Compound; Symmetry; Case; Functional; Remark; Result
tetragonal Mo4PdSi5; P4/mmm; -; r2SCAN+SOC; -; DOS near E_F (about ±0.2 eV) 0.760 states/eV per atom
BaPtPb3; I4mm; -; WC; doubtful; DOS near E_F (about ±0.2 eV) 0.382 states/eV per atom
cubic CmCo2; Fd-3m; in the CmPt2 lattice; PBEsol; -; "DOS near E_F (about ±0.2 eV) 1.535 states/eV per atom; near-E_F spin polarization -73.99 %; maximum local spin moment 6.503 μ_B"
monoclinic CaIn2SiGe; C2/m; -; optB86b-vdW; -; DOS near E_F (about ±0.2 eV) 0.148 states/eV per atom
cubic ScCo2Pb; Fm-3m; -; r2SCAN+SOC; -; "DOS near E_F (about ±0.2 eV) 0.759 states/eV per atom; maximum local spin moment 1.121 μ_B; maximum absolute m_orb over all atomic sites 0.053 μ_B"
orthorhombic ordered Ni3Sb0.5As0.5; Cmmm; -; r²SCAN; -; DOS near E_F (about ±0.2 eV) 0.805 states/eV per atom
hexagonal PdPtGe; P6_3mc; -; r²SCAN; -; "DOS near E_F (about ±0.2 eV) 0.312 states/eV per atom; isotropically averaged Drude plasma energy 6.404 eV; basal-plane Drude plasma energy ħω_p 6.546 eV; Drude ħω_p (c-axis component) 6.110 eV; mean ρ_0 × λ over crystal directions 11.08 10⁻¹⁶ Ω m²; basal-plane ρλ 10.77 10⁻¹⁶ Ω m²"
orthorhombic ScPdCu; Cmcm; -; BLYP; -; DOS near E_F (about ±0.2 eV) 0.705 states/eV per atom
tetragonal Sc2SbSe; P4/mmm; -; HSEsol; -; "DOS near E_F (about ±0.2 eV) 0.367 states/eV per atom; average Fermi velocity 6.734 10⁵ m/s"
tetragonal ScAuAg2; P4mm; -; r2SCAN+SOC; -; "DOS near E_F (about ±0.2 eV) 0.402 states/eV per atom; average Fermi velocity 5.912 10⁵ m/s"
monoclinic RbAgAsCl6; C2; same cell size and shape as KAgAsCl6; LDA; doubtful: the average over energy may be far from the value at the Fermi level itself, and can even change the other way; DOS near E_F (about ±0.2 eV) 0.549 states/eV per atom
hexagonal zirconium monoxide; -; ε = +1.6% along [1-100], all other strain components zero; r²SCAN; -; "DOS near E_F (about ±0.2 eV) 0.034 states/eV per atom; strain energy 3.635 meV/atom; axial stress under uniaxial loading (tensile positive) 5.593 GPa"
Ti2TaW3; Cmmm; -; TM; -; DOS near E_F (about ±0.2 eV) 1.305 states/eV per atom
AlB2-type hafnium diboride; -; -1.5% [11-20] uniaxial strain; PBEsol; -; "DOS near E_F (about ±0.2 eV) 0.092 states/eV per atom; strain energy 4.154 meV/atom; axial stress under uniaxial loading (tensile positive) -9.180 GPa"
rhombohedral V3Mo2; R-3m; -1.5% [0001] uniaxial strain; TM; -; "DOS near E_F (about ±0.2 eV) 1.013 states/eV per atom; strain energy 1.562 meV/atom; axial stress under uniaxial loading (tensile positive) -1.726 GPa"
Sc2NiAg; P4/mmm; -; HSE12s; -; "DOS near E_F (about ±0.2 eV) 0.577 states/eV per atom; average Fermi velocity 6.038 10⁵ m/s"
hexagonal ZrGe (zirconium monogermanide); P6_3/mmc; -; PBEsol; -; "DOS near E_F (about ±0.2 eV) 0.395 states/eV per atom; average Fermi velocity 4.391 10⁵ m/s; isotropically averaged Drude plasma energy 3.224 eV; basal-plane Drude plasma energy ħω_p 3.092 eV; Drude ħω_p (c-axis component) 3.472 eV; mean ρ_0 × λ over crystal directions 24.45 10⁻¹⁶ Ω m²"
CeZrPd2Sb2; P-3m1; -; PBEsol; not the ground state; "DOS near E_F (about ±0.2 eV) 2.102 states/eV per atom; near-E_F spin polarization 72.17 %; modulus of rigidity (Hill average) 41.70 GPa; Hill Young's modulus E_H 110.0 GPa; elastic constant C11 200.9 GPa; elastic constant C12 84.67 GPa"
TiAg; Pmma; +1.2% biaxial strain in the (010) plane; HSE06; -; "DOS near E_F (about ±0.2 eV) 0.597 states/eV per atom; near-E_F spin polarization -5.83 %; maximum local spin moment 1.280 μ_B; average in-plane normal stress (+ tensile, − compressive) 2.354 GPa"
tetragonal HfZrRu2Sb2; P-4m2; +2.4% [110] uniaxial strain; HSEsol; -; "DOS near E_F (about ±0.2 eV) 1.005 states/eV per atom; strain energy 5.567 meV/atom; axial stress under uniaxial loading (tensile positive) 3.744 GPa"
B2 PdCu; Pm-3m; -1.5% biaxial strain in the (111) plane, other dimensions held; TM; -; "DOS near E_F (about ±0.2 eV) 0.921 states/eV per atom; average Fermi velocity 3.241 10⁵ m/s; strain energy 9.959 meV/atom; average in-plane normal stress (+ tensile, − compressive) -7.476 GPa"
tetragonal ordered Ba0.5Ca0.5Au; P4/mmm; -; MS-B86bl; -; DOS near E_F (about ±0.2 eV) 0.717 states/eV per atom
orthorhombic Zr2AgIn; Pmm2; -; TM; -; "DOS near E_F (about ±0.2 eV) 0.816 states/eV per atom; average Fermi velocity 2.828 10⁵ m/s"
orthorhombic Ti3Sn; Cmcm; -; r²SCAN; -; DOS near E_F (about ±0.2 eV) 0.881 states/eV per atom
In2Al; P4/mmm; -; PBEsol; -; "DOS near E_F (about ±0.2 eV) 0.437 states/eV per atom; isotropically averaged Drude plasma energy 9.302 eV; basal-plane Drude plasma energy ħω_p 9.159 eV; Drude ħω_p (c-axis component) 9.582 eV; mean ρ_0 × λ over crystal directions 7.894 10⁻¹⁶ Ω m²; basal-plane ρλ 8.117 10⁻¹⁶ Ω m²"
hexagonal ScHf3Nb2; P-62m; same cell size and shape as ScHf3Zr2; rev-vdW-DF2; -; DOS near E_F (about ±0.2 eV) 1.306 states/eV per atom
Cr6ZnSi; P4/mmm; -; rMS-RPBEl; doubtful; "DOS near E_F (about ±0.2 eV) 0.345 states/eV per atom; near-E_F spin polarization -89.74 %; maximum local spin moment 2.472 μ_B"
MgAl4; I4/m; -; PBEsol; -; "DOS near E_F (about ±0.2 eV) 0.428 states/eV per atom; isotropically averaged Drude plasma energy 10.07 eV; basal-plane Drude plasma energy ħω_p 9.877 eV; Drude ħω_p (c-axis component) 10.45 eV; mean ρ_0 × λ over crystal directions 6.485 10⁻¹⁶ Ω m²; basal-plane ρλ 6.692 10⁻¹⁶ Ω m²"
hexagonal MgScCu; P-62m; -; vdW-DF3-opt1; -; DOS near E_F (about ±0.2 eV) 0.947 states/eV per atom
monoclinic K6Hg3O; C2/m; under 3 GPa pressure; PBEsol; -; DOS near E_F (about ±0.2 eV) 0.500 states/eV per atom
cubic MgY3N; Pm-3m; -; LDA; -; DOS near E_F (about ±0.2 eV) 1.012 states/eV per atom
tetragonal MgSc2Pd3; P4/mmm; +3.6% [110] uniaxial strain; mBEEF; doubtful; DOS near E_F (about ±0.2 eV) 0.468 states/eV per atom